First-principles data

Rh5Co7 (space group P3m1), iridium-for-cobalt substitution (site 1 of 7), 4.76% Ir doping by r²SCAN → cell parameter a 2.622 Å, length of lattice vector c 24.95 Å, average distance from the impurity site to the 12 nearest atoms 2.633 Å, change in average atomic volume 0.700 %